Computed values

[HSE06] Sr₄CaZn (P4/mmm) (remark: without LO-TO splitting): maximum zone-center phonon frequency (no LO-TO splitting) = 124 cm⁻¹